{"compound": "baddeleyite-type HfO2", "system": "aluminum–aluminum defect pair (Al_Hf–Al_Hf), net magnetization 1 μB (q = -1), 0 μB (q = -2), metastable geometry for q = -1", "method": "r²SCAN", "remark": "one charge is never the lowest (negative U); the host also self-traps holes; such energies were too low in their lab check", "vertical excitation energy from the VBM to the defect level, initial charge state -1 [eV]": 1.77}